Crystal; Space group; Case; Functional; Remark; Result
Ge at the Ru(0001)/Ta-terminated WC-type TaN(0001) coincidence interface; -; area per solute 1.01 nm², supercell with 16:13 surface cells, rotation angle 13.9°, in-plane strains in TaN of 2.2% and 2.2%; GGA-PBEsol; "not checked against measurements; an idealized interface, with no sites tried inside the TaN"; ΔE_seg for the most stable segregation site, bulk Ru substitutional reference (negative = attractive) -0.67 eV
reaction of Ir(EtCp)(CO)2 with CH3 in the gas phase to form Ir(cyclo[C(CHCH3)CHCHCHCH])(CO)2 + CH4; -; -; ωB97X-D3(BJ); -; "ΔS‡ (298 K, 1 bar, doublet path, vs. separated reactants) -141.5 J/(mol K); ZPE(TS) − ΣZPE(isolated reactants) for the doublet path -2.8 kJ/mol"
4H-SiC; P63mc, #186; Mg at the Si position neighboring P at the C position, on the quasi-cubic site of C and the quasi-cubic site of Si, net spin 1 μB at charge 0 and 0 μB at charge -1; HISS + one-dimensional multiphonon theory with HSE06 coupling; "from an extrapolated curve; such values missed their lab check badly, and real capture can be far faster"; direct nonradiative multiphonon hole capture cross section at T = 300 K, initial charge state -1 6e-15 cm²
Si2Cl6* dissociation into SiCl2SiCl3* and Cl* on Si-terminated Mo3Si(110) with 14.8 preadsorbed F atoms per nm²; -; 1.35 nm² of surface per periodic cell; harmonic transition-state theory on RPBE//rev-vdW-DF2; "the surface itself rearranges; the layer rearranges into a lower form than its reference; the layer has a lower arrangement that the search missed; counts from the reactant's rearranged layer; the top may be too high, as its layer is in a higher form than the reactant's; may include a further rebuilding of the surface; a lower path may have been missed; may be too fast, as any rise to the separated fragments isn't counted; the reactant is unbound in this method, so this means little"; "log10 of the forward rate constant in s⁻¹ at 200 °C -31.9; log10 of the forward rate constant in s⁻¹ at 300 °C -24.3; log10 of the forward rate constant in s⁻¹ at 400 °C -19.0"
a free-standing (111) film of 6 cation layers cut from monoclinic (P21/c) Hf0.5Zr0.5O2; -; Hf and Zr in alternate planes, bare, doped with 2 N for O and 1 O vacancy per 49 Å² cell, dopants in the second cation layer; r²SCAN+rVV10; "not checked against measurements; includes a lasting rearrangement of the host"; "energy of solution of nitrogen from NH3, releasing H2O 2.930 eV per N; change in the vacuum level difference across the slab relative to the undoped slab (surface closer to the dopants minus surface farther away) -0.72 eV"
Pt on Ru's site in amorphous Ru50Ta50; -; mean over sites; PBEsol on r²SCAN geometries; "not checked against measurements; a learned potential made the glass; only 2 sites gave a value; sites were chosen for an easy hop of the host's atom"; "E_bind to an adjacent Ru vacancy (> 0 for attraction) 0.20 eV; vacancy-mediated migration barrier into an adjacent Ru vacancy 0.81 eV"
amorphous SiBCN network in which 8% of the atoms are hydrogen (simulation cell Si28B24N54C8H10); -; reaction Si-C + CH3OH → Si-OCH3 + H-C of one molecule with one Si-C bond, single bond of length 1.82 Å chosen for a low saddle-point energy, nearest neighbours 3 N and 1 C for the attacked Si, 1 B and 2 Si for the leaving C, angles to the bond at the latter 106° and 133°; transition-state theory on r²SCAN+rVV10; "not checked against measurements; the glass is a bond-switching model; other bonds change too; this glass's gap and easiest reactions may be those of defects; may be several orders of magnitude too high; the attacked bond doesn't fully break; counted from a lower form of the glass; no tunnelling or back reaction"; log10 of the reaction rate per bond in s⁻¹ at 25 °C, in equilibrium with the gas at 1 bar 2.1
tetragonal SrTiO3; I4/mcm; Ru on Ti's site, charge -1, spin 1/2, about C4h symmetry, nucleus: O with 1 Ti at 1.84 Å, 1 Ru at 2.03 Å and 4 Sr at 2.75 to 2.78 Å, 2.03 Å from the atom with the most spin, mean of 2 alike; PBEsol on HSE06 geometries; some of the distortion may be the host's own; "isotropic hyperfine parameter a for ¹⁷O -0.10 MHz; axial component of the ¹⁷O hyperfine tensor, (A∥ − A_iso)/2 0.67 MHz; ¹⁷O NQCC -2.80 MHz; atomic spin population (Voronoi partitioning) 0.001 electrons"
ZrSSe (Se-Zr-S from the bottom) on HfSe2 bilayer in AbC BcA stacking; -; stacking order: bottom → top, anions: uppercase, in-plane lattices: strained to match; rev-vdW-DF2; not checked against measurements; "electrostatic potential step Δφ across the slab (vacuum above minus below) 18.4 mV; wavenumber of the rigid-layer shear mode 9.9 cm⁻¹; out-of-plane rigid-layer mode frequency 30.4 cm⁻¹"
cubic Y2O3; Ia-3, #206; F at the O position neighboring Ge at the Y position, ground-state structure at each charge state q; DD-r²SCAN; not checked against measurements; "relaxation volume ΔV_rel of the -1 charge state, Fermi energy at the valence band edge 7.1 Å³; relaxation volume (charge state -1, electron reservoir at the CBM) 2.5 Å³"
AuSn; P63/mmc, #194; cleavage on the (10-10) plane, NiAs-type structure, cut between atomic planes 1.26 Å apart, with Sn outermost on both sides, reconstructed in a cell of 4.36 × 11.21 Å; RPBE on rescaled r²SCAN geometries; not checked against measurements; relaxed cleavage energy (sum over both faces, most stable structure found in r2SCAN) 0.752 J m⁻²
IrO2; P42/mnm, #136; interstitial S (S_i) diffusion, in its stable configuration S displaces O and occupies its site, along [001], where diffusion is fastest; RPBE + harmonic transition-state theory on rescaled r²SCAN geometries and vibrations; "not checked against measurements; most of the impurity would be trapped at vacancies, so a measured diffusivity would be lower"; "log10 of the diffusion coefficient in m²/s at 100 °C -24.9; log10 of the diffusion coefficient in m²/s at 400 °C -16.6; log10 of the diffusion coefficient in m²/s at 800 °C -12.7; apparent activation energy of the diffusion coefficient at 400 °C 1.39 eV; base-10 logarithm of the Arrhenius prefactor for diffusion in m²/s at 400 °C -6.2"
initially clean W(110) with 7.1 H atoms added per nm²; -; recoil ejection of W from the surface, θ = 0° kick along the outward normal to W, anchored by 10 W-W and 3 W-H bonds, 1.07 Å below the highest atom, 0.85 nm² cell, 0 K; r²SCAN; -; "mean length of its W-W bonds to the surface before the kick 2.91 Å; mean W-H bond length between it and the substrate before the kick 1.97 Å; Bader charge on the kicked W atom before the kick 0.35 e; mean Bader charge on the bonded H neighbors before the kick -0.43 e; mean Bader charge on the bonded W neighbors before the kick 0.12 e"
hydroxylated α-Al2O3(0001), with 15.3 bridging OH per nm²; -; "reaction O-AlMeCl* + N2O → O-AlCl(OMe)* + N2 (oxidant's insertion; following O-H* + AlMe2Cl → O-AlMeCl* + CH4; the grafted Al is bonded to one O and two OH of the surface), 1.37 nm² cell"; r²SCAN+rVV10; -; "ΔZPE‡ relative to the adsorbed pre-reaction complex -0.06 eV; ZPE correction to the TS energy (relative to separated reactants) -0.04 eV; ZPE correction to E_ads (before reaction) 0.02 eV; zero-point contribution to the reaction energy, with reactants and products each at infinite separation 0.03 eV"
fluorine-passivated Si(100)-2×1 surface with a single F on every dimer atom; -; "C atom (in C9H17N2Zr; bonded to 3 H and N; one of 4 alike) of reacted ZrCp(NMe2)3 (split into C9H17FN2Zr (with F from the slab, on F) and C2H6N (on Si)), adsorption density 0.85 nm⁻²"; r²SCAN ΔSCF on r²SCAN+rVV10 geometries; "not checked against measurements; other products may be lower"; "C 1s core-level shift relative to C bonded to 3 H and N in gas-phase ZrCp(NMe2)3 0.39 eV; initial-state part of the C 1s shift (relative to C bonded to 3 H and N in gaseous ZrCp(NMe2)3) 1.27 eV; core-hole screening (final-state) term of the C 1s binding energy shift w.r.t. C with 3 H and one N neighbors in gas-phase CpZr(NMe2)3 -0.88 eV"
monoclinic HfO2; P21/c; Mg on Hf's site, charge +1, 1 unpaired electron, no free-carrier scattering, 1e20 defects/cm³; r²SCAN + T-matrix and Boltzmann transport; "this method missed its lab check on dopants that give free carriers; the defect's scattering is probably a little low; leaves out scattering by the defect's spin or reorientation; the host's anharmonic force constants fit less well than usual; rough, as a distortion around the defect is nearly unstable"; "average phonon-defect scattering rate at 1.5 THz 30 ns⁻¹; average phonon-defect scattering rate at 2 THz 130 ns⁻¹; average phonon-defect scattering rate at 3 THz 89 ns⁻¹; average phonon-defect scattering rate at 4 THz 120 ns⁻¹; average phonon-defect scattering rate at 6 THz 140 ns⁻¹; average phonon-defect scattering rate at 8 THz 150 ns⁻¹"
HfSiO4; I41/amd; S on O's site next to a vacancy of O, in the lowest form on its migration path; r²SCAN; not checked against measurements; "lowest principal value of the elastic dipole tensor for q = +2, E_F = E_VBM (positive = expansive) 3.3 eV; intermediate principal value of the force dipole tensor (elastic dipole, positive for dilation of the crystal) in the +2 charge state, E_F at the valence band top 13.4 eV; P_max(q = +2, E_F = E_VBM), largest eigenvalue of the elastic dipole tensor (positive = expansion) 21.6 eV"
gas-phase protolysis Pt(MeCp)(CH3)3 + CH3SH → Pt(CH3S)(MeCp)(CH3)2 + CH4; -; -; r²SCAN-D4//ωB97X-D3(BJ); the same calculation in ωB97M-V missed its lab check on activation energies; ΔH‡(298 K) relative to separated reactants on the singlet surface 100.8 kJ/mol
bare θ-TaN(0001), Ta termination; -; ordered monolayer of the thiol C10H5F17S (R-SH → RS* + ½ H2, R = 1H,1H,2H,2H-perfluorodecyl), molecules packed at 3.84 per nm², 2 to a cell; rev-vdW-DF2; "this kind of calculation missed its lab check; such tilts were far too large"; mean polar angle of the tail axes w.r.t. the surface normal 21 °
gaseous Htriaz; -; name: 1,3-diisopropyltriazene; binary-encounter-Bethe (BEB) theory on G0W0 levels//ωB97X-D3(BJ); this method missed its lab check; total electron ionization (EI) cross-section maximum 24.0 Å²
Ga-N bond breaking by F⁻(aq) in GaN modeled as a GaCl2(H2O)-NHGa(OH)2(H2O) cluster; -; 3 additional explicit waters, etchant concentration 1 mol/L, via initial coordination of the entering group to the metal; ωB97M-V/SMD//B3LYP-D4; "this method missed its lab check; includes the metal's uptake of water; the metal may hold too few waters; forms with a further bridge, which can be much lower, were left out"; "ΔE_el(separated reactants → reactant complex) -82.0 kJ/mol; E_elec rel. to isolated reactants (TS1, Ga-F formation, 2 × H transfer) -55.9 kJ/mol; E_el(intermediate) − E_el(separated reactants) with the bond intact and a new non-H2O ligand on the metal -88.1 kJ/mol; ΔE(TS2, Ga–N cleavage) relative to separated reactants -29.3 kJ/mol; electronic energy of the post-reactive complex measured from the reactants at infinite separation -106.2 kJ/mol"
In-doped Si (Fd-3m, 3.9×10²⁰ cm⁻³, 0.781 at.% substitutional In); -; non-SOC calculation, ordered array of neutral impurities, host at its undoped r2SCAN lattice constants; r²SCAN; not checked against measurements; number of free holes per dopant atom 1
As on Ga's site with added H near the interface of Al2O3 on cation-terminated In0.5Ga0.5As(001); -; 3.1 Å into the In0.5Ga0.5As from interface 1, the upper cation-terminated (001) face of In0.5Ga0.5As against Al2O3; HISS; "one site in one model; the passivant doesn't stay bonded at the defect; not checked against measurements"; "H binding energy at fixed charge state q = +1 (free-atom reference, positive = bound) 2.13 eV; E_b vs. free H atom (E_F = E_V of In0.5Ga0.5As, positive when bound) 1.75 eV; H binding energy E_b (free-atom reference, positive if bound, E_F at In0.5Ga0.5As midgap) 2.13 eV"
BH2OC(CF3)(CHC(CF3)(O)) on Rh(100); -; -; r²SCAN+rVV10//rev-vdW-DF2; "the same calculation in rev-vdW-DF2 missed its lab check on binding energies; a lower, chelated state may have been missed; some starts fell apart, so it may be short-lived"; "harmonic-oscillator adsorption free energy at 10 Pa, 200 °C -2.00 eV; harmonic-oscillator adsorption free energy at 10 Pa, 300 °C -1.71 eV; harmonic-oscillator adsorption free energy at 10 Pa, 400 °C -1.42 eV"